Computed values

Task: estimate the r2SCAN result for SrZnO2 [R-3m] (+2% biaxial strain in the (10-10) plane, other dimensions held).
Answer: hole conductivity effective mass (directional harmonic mean) 1.453 m_e, E_strain 8.150 meV per atom and mean in-plane stress (negative in compression) 3.513 GPa

Task: estimate the PBEsol result for SnCuNiPd [Pmmm, #47] (applied [001]–[010] shear of +1.2%).
Answer: lowest zone-center optical phonon frequency (negative if imaginary) 114.5 cm^-1

Task: estimate the r2SCAN result for Ti3V2C3N2 [I4/mmm].
Answer: V/N 9.4 Å³ per atom

Task: estimate the PBEsol result for Cu2LiF6 [P321, #150].
Answer: mean density of states in a window of roughly ±0.2 eV centred on EF 0.460 states/eV per atom, spin polarisation of the electronic states near the Fermi level 8.61 % and maximum atom-resolved spin moment 0.302 μB

Q: What does MACE-MPA-0 (machine-learned potential) give for PdMn7N2 [P4/mmm, #123] (remark: not the ground state)?
A: The V/N is 11.0 Å³ per atom.

Task: estimate the PBEsol result for CrLi2F4 [C2/m, #12].
Answer: magnetic moment per atom 0.00 Bohr magnetons per atom

Q: What does GAM give for Sr2Au2PAs [P-6m2] (+1.2% uniaxial strain along [11-20])?
A: The E_strain is 0.915 meV per atom and the uniaxial normal stress (compression negative) is 1.096 GPa.

Task: estimate the PBEsol result for Al2Ga4N5Sb [Cm, #8].
Answer: V/N 13.5 Å³ per atom

Q: What does r2SCAN give for BaLuP2O8 [P-3m1] (at 2 GPa)?
A: The V/N is 15.2 Å³ per atom.

Task: estimate the MACE-MPA-0 (machine-learned potential) result for HgAuY4 [P4/mmm, #123].
Answer: c44 31.29 GPa, Poisson's ratio (Voigt–Reuss–Hill average) 0.312, vL (polycrystal) 3.397 km/s, shear sound speed (polycrystalline) 1.775 km/s and Debye temperature from elastic wave velocities 194.9 K

Q: What does PBEsol+DMFT give for Co3Ga2In2 [R-3m]?
A: The largest lasting magnetic moment of any d shell in the paramagnetic regime is 0.270 μB, the largest instantaneous d-shell magnetic moment is 1.400 μB and the quasiparticle mass enhancement is 1.518.

Q: What does LDA give for Pt3Co4Fe3 [P3m1, #156]?
A: The mean density of states in a window of roughly ±0.2 eV centred on EF is 1.176 states/eV per atom, the spin polarisation of the electronic states near the Fermi level is -51.39 % and the maximum atom-resolved spin moment is 2.582 μB.

Task: estimate the PBEsol result for TiTa2Si2C5 [P3m1, #156] (at 10 GPa).
Answer: V/N 11.7 Å³ per atom

Task: estimate the r2SCAN result for BaOsFeO6 [P-31m].
Answer: density ρ 6.126 g/cc, a 5.160 Å and unit-cell edge length c 11.27 Å

Task: estimate the MVS result for MnMgSi [P4/nmm, #129] (uniaxially strained by -1.2% along [001]).
Answer: theoretical energy band gap 0.00 eV

Q: What does r2SCAN give for Al2CoPt2MnTi2 [C2, #5] (remark: not the ground state)?
A: The mean density of states in a window of roughly ±0.4 eV centred on EF is 0.261 states/eV per atom, the spin polarisation of the electronic states near the Fermi level is 34.97 % and the maximum atom-resolved spin moment is 1.673 μB.

Task: estimate the PBEsol result for Ga3PtY4 [Imm2, #44] (at 1 GPa).
Answer: V/N 22.4 Å³ per atom

Task: estimate the PBEsol result for PbGe3Te4 [R3m, #160].
Answer: theoretical energy band gap 0.52 eV

Q: What does HSE06 give for HgZnCdMgS4 [I-4, #82]?
A: The V/N is 23.4 Å³ per atom.

Q: What does PBEsol give for Sn5Si8C [R3m, #160]?
A: The theoretical energy band gap is 0.00 eV.

Q: What does LDA give for MnHgTe2 [P3m1, #156] (remark: not the ground state)?
A: The V/N is 30.5 Å³ per atom.

Q: What does r2SCAN give for CuSr2O2I [R-3m, #166]?
A: The V/N is 24.1 Å³ per atom.

Q: What does PBEsol+DMFT give for TaCo [Pm-3m] (remark: not the ground state)?
A: The largest lasting magnetic moment of any d shell in the paramagnetic regime is 0.821 μB, the largest instantaneous d-shell magnetic moment is 1.589 μB and the quasiparticle mass enhancement is 2.186.

Task: estimate the PET-OMat-S (machine-learned potential) result for Ag2Nb [Immm, #71] (remark: without LO-TO splitting).
Answer: highest phonon wavenumber at q = 0 (without LO–TO splitting) 181 cm^-1